We ran r2SCAN+rVV10 on the 121Sb Mössbauer spectrum of Tl3YSb2Te6 (space group C2/m) and found that its δ(Sb) relative to InSb is -6.71 mm/s, its signed quadrupole coupling constant (QCC) of Sb is 1.07 mm/s, its electric field gradient Vzz at Sb is -2.45 ×10²¹ V/m² and its asymmetry parameter η of the Sb EFG tensor is 0.15. We ran r2SCAN+rVV10 on the 121Sb Mössbauer spectrum of Ca₄SbNSe (space group Cmcm) and found that its δ(Sb) relative to InSb is 1.86 mm/s, its signed quadrupole coupling constant (QCC) of Sb is 3.38 mm/s, its electric field gradient Vzz at Sb is -7.72 ×10²¹ V/m² and its asymmetry parameter η of the Sb EFG tensor is 0.20. When the 121Sb Mössbauer spectrum of YScSb₂ (space group R-3m) is calculated with r2SCAN+rVV10, the δ(Sb) relative to InSb is 1.37 mm/s, the signed quadrupole coupling constant (QCC) of Sb is -0.13 mm/s, the electric field gradient Vzz at Sb is 0.30 ×10²¹ V/m² and the asymmetry parameter η of the Sb EFG tensor is 0.00. When the 121Sb Mössbauer spectrum of RhSb₂O₆ (space group P4₂/mnm) is calculated with r²SCAN, the δ(Sb) relative to InSb is 2.95 mm/s, the signed quadrupole coupling constant (QCC) of Sb is 2.96 mm/s, the electric field gradient Vzz at Sb is -6.75 ×10²¹ V/m² and the asymmetry parameter η of the Sb EFG tensor is 0.38. When the 121Sb Mössbauer spectrum of Ca2Rh3Sb (space group R-3m) is calculated with r²SCAN, the δ(Sb) relative to InSb is 2.82 mm/s, the signed quadrupole coupling constant (QCC) of Sb is 2.96 mm/s, the electric field gradient Vzz at Sb is -6.74 ×10²¹ V/m² and the asymmetry parameter η of the Sb EFG tensor is 0.00. We ran r2SCAN+rVV10 on the 121Sb Mössbauer spectrum of LiSnSbCl₆ (space group P312) and found that its δ(Sb) relative to InSb is -10.70 mm/s, its signed quadrupole coupling constant (QCC) of Sb is -0.52 mm/s, its electric field gradient Vzz at Sb is 1.20 ×10²¹ V/m² and its asymmetry parameter η of the Sb EFG tensor is 0.00. When the 121Sb Mössbauer spectrum of Ba₂AlSbTe₅ (space group Pnma) is calculated with r2SCAN+rVV10, the δ(Sb) relative to InSb is -4.83 mm/s, the signed quadrupole coupling constant (QCC) of Sb is 6.51 mm/s, the electric field gradient Vzz at Sb is -14.8 ×10²¹ V/m² and the asymmetry parameter η of the Sb EFG tensor is 0.42. When the 121Sb Mössbauer spectrum of VSbSe (space group C2/m) is calculated with r2SCAN+rVV10, the δ(Sb) relative to InSb is -1.81 mm/s, the signed quadrupole coupling constant (QCC) of Sb is 15.65 mm/s, the electric field gradient Vzz at Sb is -35.7 ×10²¹ V/m² and the asymmetry parameter η of the Sb EFG tensor is 0.12.